With r²SCAN molecular dynamics, we obtain for the recoil ejection of O from the surface of initially bare Ru(0001), then modified (added O: 5.3 per nm²) (kick along the outward normal to the O atom, which has 3 O-Ru bonds to the surface and is outermost, 0.76 nm² cell at 0 K) (remark: not checked against measurements) an est. post-escape outward K.E. of O (recoil energy 5.67 eV) of 0.16 eV and an est. post-escape outward K.E. of O (recoil energy 7.818 eV) of 2.36 eV.